Computed values

With PBEsol on HSE06 geometries, we obtain for interstitial H (charge +1; 4.7 Å into the GaN from the interface at the Ga face (0001) of GaN; nearest its centre are H at 0.0 Å, N at 1.0 Å and Ga at 2.0 Å) in a stack of SiO2/GaN (polar faces) (remark: atoms' shifts narrowly missed their lab check; one small model of the interface) an initial-state N 1s binding-energy shift caused by the defect (one atom 1.0 Å from the defect's centre) of 0.75 eV, an initial-state Ga 2p binding-energy shift caused by the defect (one atom 2.0 Å from the defect's centre) of 1.12 eV, an initial-state Ga 2p binding-energy shift caused by the defect (one atom 2.2 Å from the defect's centre) of 0.39 eV, an initial-state N 1s binding-energy shift caused by the defect (one atom 2.4 Å from the defect's centre) of 0.59 eV, an initial-state Ga 2p binding-energy shift caused by the defect (one atom 2.5 Å from the defect's centre) of 0.38 eV and an initial-state Ga 2p binding-energy shift caused by the defect (one atom 2.6 Å from the defect's centre) of 0.39 eV.
With PBEsol on HSE06 geometries, we obtain for an N vacancy (charge -1; 3.3 Å into the amorphous Si3N4 from the interface; nearest its centre are Si at 1.4 Å, Si at 1.6 Å and N at 2.3 Å) in a stack of Si(001) with an overlayer of Si3N4 (remark: atoms' shifts narrowly missed their lab check; one small model of the interface) an initial-state N 1s binding-energy shift caused by the defect (one atom 2.6 Å from the defect's centre) of 0.00 eV, an initial-state N 1s binding-energy shift caused by the defect (one atom 2.8 Å from the defect's centre) of -0.24 eV, an initial-state N 1s binding-energy shift caused by the defect (one atom 2.9 Å from the defect's centre) of -0.26 eV, an initial-state N 1s binding-energy shift caused by the defect (one atom 3.0 Å from the defect's centre, the lower in value of 2 sorts there) of -0.47 eV, an initial-state N 1s binding-energy shift caused by the defect (one atom 3.0 Å from the defect's centre, the higher in value of 2 sorts there) of -0.38 eV and an initial-state Si 2p binding-energy shift caused by the defect (one atom 3.3 Å from the defect's centre) of -0.27 eV.
Calculations on Al on Hf's site (2.4 Å into the amorphous HfO2 from the electrode's outer plane; nearest its centre are Al at 0.0 Å, O at 1.8 Å and O at 1.9 Å) in a stack of a-HfO2/a-SiO2 between TiN(001) electrodes with 1.7 extra O atoms per nm² with PBEsol on r²SCAN geometries (remark: atoms' shifts narrowly missed their lab check; one small model of the interface; includes a wider rearrangement of the stack) yield an initial-state N 1s binding-energy shift caused by the defect (one atom 3.7 Å from the defect's centre) of -0.05 eV.
With PBEsol on HSE06 geometries, we obtain for an N vacancy (charge -3; 4.6 Å into the amorphous Si3N4 from the interface; nearest its centre are Si at 1.4 Å, Si at 1.5 Å and N at 2.4 Å) in a stack of Si3N4 with an overlayer of SiO2 (remark: atoms' shifts narrowly missed their lab check; one small model of the interface; atoms move off their sites) an initial-state N 1s binding-energy shift caused by the defect (one atom 3.2 Å from the defect's centre, the lower in value of 2 sorts there) of -2.39 eV, an initial-state N 1s binding-energy shift caused by the defect (one atom 3.2 Å from the defect's centre, the higher in value of 2 sorts there) of -2.03 eV, an initial-state Si 2p binding-energy shift caused by the defect (one atom 3.3 Å from the defect's centre, the lower in value of 2 sorts there) of -1.79 eV, an initial-state Si 2p binding-energy shift caused by the defect (one atom 3.3 Å from the defect's centre, the higher in value of 2 sorts there) of -1.57 eV, an initial-state Si 2p binding-energy shift caused by the defect (one atom 3.4 Å from the defect's centre) of -1.53 eV and an initial-state Si 2p binding-energy shift caused by the defect (one atom 3.5 Å from the defect's centre) of -2.78 eV.
With PBEsol on HSE06 geometries, we obtain for a Ga dangling bond (backed by three N) (charge +1; 1.1 Å into the GaN from the interface at the Ga face (0001) of GaN; nearest its centre are Ga at 0.0 Å, N at 1.9 Å and N at 1.9 Å) in a stack of Si3N4/GaN (polar faces) (remark: atoms' shifts narrowly missed their lab check; one small model of the interface) an initial-state N 1s binding-energy shift caused by the defect (mean over 2 atoms 3.7 Å from the defect's centre) of 0.33 eV.
With PBEsol on HSE06 geometries, we obtain for an O vacancy (charge +2; 2.0 Å into the amorphous SiO2 from the interface at the Si face (0001) of 4H-SiC; nearest its centre are O at 1.6 Å, Si at 1.9 Å and C at 2.2 Å) in a stack of nitrided SiO2 on the polar faces of 4H-SiC (remark: atoms' shifts narrowly missed their lab check; one small model of the interface; atoms move off their sites) an initial-state N 1s binding-energy shift caused by the defect (one atom 2.9 Å from the defect's centre) of 0.99 eV, an initial-state O 1s binding-energy shift caused by the defect (one atom 3.0 Å from the defect's centre) of 1.12 eV, an initial-state Si 2p binding-energy shift caused by the defect (one atom 3.0 Å from the defect's centre) of 1.16 eV, an initial-state N 1s binding-energy shift caused by the defect (one atom 3.2 Å from the defect's centre) of 0.04 eV, an initial-state O 1s binding-energy shift caused by the defect (one atom 3.3 Å from the defect's centre) of 0.49 eV and an initial-state O 1s binding-energy shift caused by the defect (one atom 3.4 Å from the defect's centre) of 1.28 eV.